Simulation summary

We ran r2SCAN ΔSCF on r2SCAN+rVV10 geometries on a Cl atom (bonded to Ti, and to Al of the surface; Cl-Ti 2.37 Å, Cl-surface Al 2.51 Å) of intact adsorbed TiCl4 on F-terminated amorphous Al2O3 (7.2 F nm⁻²) (coverage 0.90 per nm²) (remark: its lab check passed, but had no case like this; one small patch, and a learned potential made the glass; the surface is metastable, as it has a lower form; partly dissociated, with a bond stretched by over 18%; a bond of the surface opens) and found that its Cl 2p3/2 core-electron binding energy (CEBE) from the adsorbate-free substrate's vacuum level on a scale anchored to one measured line is 205.11 eV.
When a single O atom inserted into amorphous Ta50N32O18 (in one cell, at the highest saddle of the easiest endless path, with nearby atoms Ta 1.93, Ta 1.97, Ta 2.30, Ta 2.41 Å away, without zero-point energy) is calculated with RPBE on rescaled r2SCAN geometries (remark: not checked against measurements; the chain of hops may not join up in DFT; exchange with the host's own atoms wasn't searched, and may be easier; for H in metallic glasses such barriers are mostly above the measured ones; a learned potential made the glass), the permeability activation energy EΦ per atom referenced to ³O2(g) is -2.10 eV and the activation energy of the diffusion coefficient is 1.48 eV.
We ran rev-vdW-DF2 on gaseous ZrC6H18IN3, the monomer of Zr2(NMe2)6I2 (from the crystal with space group P-1, 2 formula units per primitive cell) and found that its μ is 4.10 D.
When gaseous CF2ICF2I⁻ (doublet, in loosely held pieces, anion of: tetrafluoro-1,2-diiodoethane) is calculated with ωB97X-D3(BJ), the q_Hirshfeld per I atom is -0.44 e, the q_Hirshfeld per C atom is 0.06 e, the q_Hirshfeld per F atom is -0.06 e, the spin population (Hirshfeld) of each iodine atom is 0.50, the spin population (Hirshfeld) of each carbon atom is 0.00 and the spin population (Hirshfeld) of each fluorine atom is 0.00.
When gaseous V(OH)4 (name: tetrahydroxovanadium) is calculated with binary-encounter-Bethe (BEB) theory on Hartree-Fock orbitals with an ωB97M-V threshold (remark: not checked against measurements; its ionization threshold is unsure; Hartree-Fock's electronic state may differ from DFT's), the total electron ionization cross section at 70 eV is 9.49 Å², the total electron ionization cross section at 100 eV is 9.88 Å², the total electron ionization cross section at 200 eV is 8.69 Å², the total electron ionization cross section at 500 eV is 5.55 Å² and the total electron ionization cross section at 1000 eV is 3.48 Å².
When one HCl molecule in hydrogen-containing amorphous carbon (36 at.% H, cell formula C96H54) is calculated with transition-state theory on r2SCAN+rVV10 (remark: not checked against measurements; the glass is a bond-switching model; may hold only below about 10^4 Pa; for the intact gas, which may also react with the glass; uncertain by an order of magnitude or more; a real film may be far more permeable; in some cells a lower path may be missing), the log10 permeability in mol/(m s Pa) at 25 °C (dilute-gas limit, median of 5 cells) is -53.4.
We ran TASK on a Ga dangling bond (backed by three N) with Si in place of the Ga near the interface of SiO2 on the polar faces of Al0.25Ga0.75N (0.6 Å into the Al0.25Ga0.75N from interface 1, the metal face, (0001), of Al0.25Ga0.75N against SiO2) (remark: one site in one model; one charge is only metastable; the defect moves or rebonds away from this site; the same calculation in HSE06 missed its lab check) and found that its defect transition level (0/-2) above EV of Al0.25Ga0.75N is 3.74 eV and its defect transition level (-1/-2) above EV of Al0.25Ga0.75N is 3.86 eV.
When S_Si at the (4,4) quadruple Shockley stacking fault (4SSF) on (0001) in hexagonal SiC (P63mc) (4H polytype, Zhdanov numbers counted towards the Si face, charge 0, relative to its cubic site in the bulk) is calculated with r2SCAN (VASP) (remark: not checked against measurements; a lower structure may be missing), the relative energy of the site in a hexagonally stacked layer 0.9 Å from the fault centre towards the anion-terminated face is -0.011 eV, the relative energy of the site with local cubic stacking 1.6 Å from the fault midplane on the cation-face side is -0.049 eV, the segregation energy E_seg (negative if favorable) in locally cubic stacking, 3.5 Å from the fault center on the anion-face side is -0.125 eV, the relative energy of the site with local cubic stacking 4.1 Å from the fault midplane on the cation-face side is -0.074 eV and the site energy at 14.2 Å from the fault center toward the cation face (hexagonal stacking) is 0.024 eV.
When dissociative ionization of gas-phase WF3Cl2 by electron impact to give WF2Cl2⁺ + F + 2e⁻ is calculated with r2SCAN-D4//ωB97X-D3(BJ) (remark: not checked against measurements), the 0 K thermochemical threshold energy is 13.04 eV.
When the gas-phase reaction InCl2I → InCl2 + I is calculated with r2SCAN-D4//PBE0-D3(BJ) (remark: not checked against measurements), the bond dissociation enthalpy (BDE) at 298 K is 246.1 kJ/mol.
When oxygen vacancy with 2 incorporated hydrogen atoms near the interface of amorphous Al2O3 on amorphous InGaZn4O7 (1.0 Å into the amorphous InGaZn4O7 from interface 1) is calculated with HSE06 (remark: one site in one model; a lower structure may be missing; the passivant doesn't stay bonded at the defect; not checked against measurements), the E_bind(2 H) referenced to free atoms, positive for binding, at EF = EV of a-InGaZn4O7 is 9.83 eV and the EB (positive = exothermic binding) from 2 atomic H, midgap EF in a-InGaZn4O7 is 7.36 eV.
We ran r2SCAN+rVV10 on wurtzite AlN with Ga on 83.3% of the cation sites (stress-free, one quasi-random Ga40Al8N48 cell, single domain) and found that its frozen-ion piezoelectric constant e33 is -0.81 C m⁻², its internal-strain contribution to the piezoelectric constant e33 is 1.68 C m⁻² and its elastic constant C33 without internal-strain relaxation is 470 GPa.
When the reaction N-H* + HfCl4 → N-HfCl3* + HCl at a full inhibitor layer of butyltrihydroxysilane (bound by Si(nBu)(OH)3 + NH2* → SiC4H11O3* + NH3; 3.4 per nm²), less one molecule per cell, on amorphous Si3N4 with 4.3 NH2 and 4.3 NH per nm² (1.16 nm² cell, gas at 10 Pa) is calculated with transition-state theory on rev-vdW-DF2//r2SCAN+rVV10 (remark: not checked against measurements; an unconfirmed saddle; its edge-sharing tetrahedra may be unusually reactive; one patch of a glass that a learned potential made; the reference layer relaxed to a lower form; the separated products may be too high; the slab has a lower form; with estimated vibrations), the log10 of the site-normalised net rate (s⁻¹) at 150 °C, parallel reactions not considered is -9.4, the log10 of the site-normalised net rate (s⁻¹) at 250 °C, parallel reactions not considered is -5.1 and the log10 of the site-normalised net rate (s⁻¹) at 350 °C, parallel reactions not considered is -4.0.
When the reaction O-H* + HfCp2Me2 → O-Hf(C5H5)2Me* + CH4 (first ligand exchange) on α-cristobalite SiO2(101) with 4.9 single silanols per nm² (1.63 nm² cell) is calculated with r2SCAN+rVV10, the ZPE contribution to the surface reaction barrier Ea, referenced to the adsorbed reactant is -0.03 eV, the change in the transition-state energy on including ZPE, versus separated reactants is -0.03 eV, the zero-point energy correction to the adsorption energy before reaction is 0.00 eV and the zero-point energy correction to the reaction energy from the separated reactants to the separated products is -0.02 eV.
When a regular C-C bond with added 2 H near the interface of SiO2 on the polar faces of 4H-SiC (model 4) (1.1 Å into the 4H-SiC from interface 1, the Si face, (0001), of 4H-SiC against SiO2) is calculated with r2SCAN (remark: one site in one model; one charge is only metastable; the defect moves or rebonds away from this site; the same calculation in HSE06 missed its lab check), the (+2/0) charge transition level above the VBM of 4H-SiC is -0.01 eV, the (+1/0) charge transition level above the VBM of 4H-SiC is -0.60 eV, the (0/-1) charge transition level above the VBM of 4H-SiC is 3.93 eV and the (0/-2) charge transition level above the VBM of 4H-SiC is 3.07 eV.
We ran r2SCAN on CsCl-type RuAl(110) with one adsorbed H atom per cell (101 Å² surface cell) (remark: not checked against measurements) and found that its share of surface-reflected electrons that conserve k∥ is 0.92 and its interband reflection fraction for electrons is 0.31.
We ran r2SCAN on an O vacancy next to Mg substituting for Ga in beta-Ga2O3 (in its lowest form at each charge) (remark: not checked against measurements) and found that its relaxation volume (charge state +1, electron reservoir at the VBM) is 6.6 Å3, its ΔV_rel (q = +1, EF = EC) is 13.8 Å3, its sensitivity of the defect formation energy to biaxial tensile strain in the (001) plane, charge state +1, electron chemical potential at the VBM is -63 meV/% and its slope of defect formation energy vs. tensile strain, uniaxial stress along [100], charge +1, Fermi level at the valence band edge is 20 meV/%.
We ran HSE06 on r2SCAN geometries on a Ga atom (bonded to 4 O; 3.62 Å from the defect) at interstitial H (charge +1; as a hydroxyl; nearest metals Ga at 2.5 Å, Ga at 2.6 Å, In at 2.9 Å, In at 3.3 Å and Zn at 3.5 Å) in amorphous mixed oxide of indium, gallium and zinc in the atomic proportions 1:3:2 (remark: such values missed their lab check; a learned potential made the glass) and found that its gallium-71 quadrupolar coupling C_Q is -15.4 MHz.
When SiH* dissociation into H* and Si* on O-covered Ru(0001) (11.8 O atoms nm⁻²) (1.02 nm² cell) is calculated with harmonic transition-state theory on rev-vdW-DF2 (remark: this method missed its lab check on clean surfaces' barriers; the barrier may be too high, as the path starts above the reactants' lowest state), the log10(kf/s⁻¹) at 200 °C is 7.5, the log10(kf/s⁻¹) at 300 °C is 8.5, the log10(kf/s⁻¹) at 400 °C is 9.3 and the log10 of the site-normalized backward rate constant in s⁻¹ at unit coverages, 300 °C is 11.6.
When the reaction GaH2(NH2)(g) + e⁻ → GaH(NH2)(g) + H⁻(g) is calculated with PBE0-D3(BJ)//ωB97X-D3(BJ) (remark: not checked against measurements), the 0 K thermochemical threshold energy is 2.75 eV.
We ran HSE06 on r2SCAN geometries (VASP) on P on As's site at the coherent twin boundary on (111) in BAs (F-43m) (a rotation twin, charge 0, relative to its site in the bulk) (remark: not checked against measurements) and found that its site energy at 1.1 Å from the fault center toward the cation face (hexagonal stacking) is 0.035 eV, its segregation energy E_seg (negative if favorable) in locally cubic stacking, 1.7 Å from the fault center on the anion-face side is 0.001 eV and its relative energy of the site with local cubic stacking 3.8 Å from the fault midplane on the cation-face side is -0.001 eV.
We ran r2SCAN+rVV10 on a free-standing (011) film of 5 cation layers cut from non-polar orthorhombic (Pbcn) Hf0.5Zr0.5O2 (indexed on a 4.9 × 5.7 × 5.2 Å cell, Hf and Zr in alternate planes, bare) (remark: not checked against measurements; it may have no barrier to the lower form; only metastable) and found that its γ_surf (mean of both faces) is 2.03 J/m^2, its energy with respect to the bulk monoclinic (P21/c) phase is 1099.4 meV per cation, its excess energy over the most stable geometry identified for the same slab is 35 meV per cation and its absolute vacuum-level difference between the two surfaces is 0.29 eV.
When aqueous-phase Si–H bond scission by H2O with NH3 assistance in the Si model cluster Si(SiH3)3-H (3 further explicit waters, etchant at 1 mol/L, associative path) is calculated with ωB97M-V/C-PCM//B3LYP-D4 (remark: this method missed its lab check), the free energy of activation ΔG_act (25 °C, max. rise from reactants or any prior minimum) is 114.7 kJ/mol and the log₁₀(k_TST/s⁻¹) per bond (25 °C, [etchant] = 1 M) is -7.3.
We ran B2GP-PLYP-D3(BJ)//ωB97X-D3(BJ) on the gas-phase dissociative ionization e⁻ + TaHF4 → TaHF3 + F⁺ + 2 e⁻ (remark: not checked against measurements) and found that its 0 K thermochemical threshold energy is 23.45 eV.
We ran r2SCAN ΔSCF on an O atom (neighbours Ga at 1.93 Å (which has 6 O), In at 2.14 Å (6 O), In at 2.17 Å (5 O), In at 2.27 Å (6 O); 2.45 Å from the defect) at interstitial H (charge -1; as H on metal; nearest metals Zn at 1.9 Å, In at 1.9 Å, In at 2.1 Å, In at 3.2 Å and In at 3.3 Å) in amorphous In-Ga-Zn oxide (In:Ga:Zn = 2:2:1) (remark: not checked against measurements; a learned potential made the glass; usually not the lowest form at this charge; without the cell's charged background, about 0.2 eV higher per unit of positive charge) and found that its O 1s core-level shift (CLS) from the mean O binding energy in the pristine film is -0.48 eV.
We ran DLPNO-CCSD(T)/CBS//B3LYP-D4 plus ωB97M-V/SMD solvation with no outer waters and a literature proton hydration energy on the reaction [Al(H2O)6]³⁺ ⇌ [Al(OH)(H2O)5]²⁺ + H⁺ in aqueous solution (remark: the same calculation in ωB97M-V/SMD missed its lab check; the method's mean absolute error on like measurements is 4.4 log units) and found that its acidity constant pK_a at 25 °C is -0.8.
We ran PBE0-D3(BJ)//ωB97X-D3(BJ) on the gas-phase reaction Ga(allyl) → Ga + allyl (remark: not checked against measurements) and found that its 0 K bond dissociation energy is 2.24 eV.
We ran r2SCAN + harmonic transition-state theory on an extra F atom in amorphous TiSi (mean over cells, no tunneling) (remark: not checked against measurements; a site's energy may be too low, if the glass itself settled; a most stable site has a host atom moved to another place, and a lower one may have been missed; a saddle's energy may be too low, if the glass itself settled; for H in metallic glasses such barriers are mostly above the measured ones; a learned potential made the glass; may be off by several orders of magnitude) and found that its log₁₀ D (D in m²/s) at 25 °C is -39.1, its log₁₀ D (D in m²/s) at 100 °C is -32.5 and its log₁₀ D (D in m²/s) at 400 °C is -20.9.
When bis(ethylbenzene)molybdenum adsorbed on a full inhibitor layer of trimethoxy(propyl)silane (bound by Si(nPr)(OMe)3 → SiC5H13O2* + CH2O* + ½ H2; 2.0 per nm²) on clean Mo(110) (1.54 nm² cell) is calculated with r2SCAN+rVV10, the closest H···H contact between the adsorbed molecule and the inhibitor layer is 2.14 Å, the h(Mo) of the precursor above the uppermost heavy atom of the unperturbed layer is 1.7 Å and the net Bader charge on the adsorbed molecule is 0.04 e.
When gaseous Ir(C5Me5)(CO) (name: carbonyl(pentamethylcyclopentadienyl)iridium) is calculated with binary-encounter-Bethe (BEB) theory on Hartree-Fock orbitals with an ωB97M-V threshold (remark: not checked against measurements; Hartree-Fock's electronic state may differ from DFT's; a ground state's spin is unsure), the total electron ionization cross section at 50 eV is 29.5 Å², the total electron ionization cross section at 70 eV is 31.5 Å², the total electron ionization cross section at 100 eV is 30.9 Å², the total electron ionization cross section at 200 eV is 24.8 Å², the total electron ionization cross section at 500 eV is 14.7 Å² and the total electron ionization cross section at 1000 eV is 8.95 Å².
We ran HSE06 on r2SCAN+rVV10 geometries on an isolated slab with 8 metal-atom layers built from bulk P42/nmc HfO2 in the (001) orientation (indexed on a 3.6 × 3.6 × 5.2 Å cell, with 2 × (O replaced by 2 F) on each face per 25 Å² cell) (remark: not checked against measurements; the film left that phase as it relaxed, and what it became depends on the search; the k-mesh can miss a band edge) and found that its E_vac − E_VBM averaged over both surfaces is 9.45 eV, its electron affinity χ (two-surface average) is 3.23 eV and its calculated electronic band gap (counting any surface states) is 6.22 eV.
We ran LAK on r2SCAN geometries on an In atom (with a share of the trapped electrons; neighbours O at 2.10, 2.11, 2.23 and 2.36 Å; nearest metal In at 2.70 Å; 1.76 Å from the defect) at an O vacancy (charge 0; the missing O was bonded to 2 In and 1 Zn; nearest metals In at 1.8 Å, In at 1.8 Å, Zn at 2.9 Å, Zn at 3.4 Å and Ga at 3.6 Å) in a-InGaZnO4 (remark: such values missed their lab check, which had only other elements; a learned potential made the glass) and found that its ¹¹⁵In NQCC (C_Q) is -327 MHz and its quadrupolar asymmetry parameter ηQ is 0.79.